First-principles data

layered hexagonal (flat-constrained) Al0.83Sc0.17N anion-doped with O on 12.5% of anion sites and charge-compensated by vacancies on 4.17% of cation sites, fully relaxed, single Al38Sc8N42O6 SQS / r²SCAN+rVV10 / V/N_cation: 20.50 Å3 / c/a ratio: 1.248
wurtzite AlN with Mg on 8.33% of the cation sites and Si on 8.33% of the cation sites, (0001) film at 0% biaxial strain, one quasi-random Al40Mg4Si4N48 cell / r²SCAN+rVV10 / V/N_cation: 20.86 Å3 / c/a ratio: 1.603 / average internal parameter u: 0.3817 / average in-plane normal stress, (σ1 + σ2)/2, tension positive: 0.0 GPa
wurtzite AlN co-doped with B (8.33% of cation sites) and La (8.33% of cation sites), fully relaxed, single Al40B4La4N48 SQS / r²SCAN+rVV10 / V/N_cation: 21.61 Å3 / c/a ratio: 1.573 / average internal parameter u: 0.3813
zinc blende ZnO doped with 50% Cd on the cation sites, fully relaxed, single Zn24Cd24O48 SQS / r²SCAN+rVV10 / V/N_cation: 27.37 Å3